First-principles data

At the rev-vdW-DF2 level, I adatom on mixed-terminated (Ru/Si) CsCl-type RuSi(110) in the presence of 12.3 adsorbed F per nm² (0.97 nm² surface supercell) (remark: the surface itself rearranges; the layer rearranges into a lower form than its reference; the layer has a lower arrangement that the search missed; may include a further rebuilding of the surface) shows a nearest-neighbour I_ads–Si_surf distance of 2.67 Å and a nearest-neighbour I_ads–Ru_surf distance of 2.77 Å.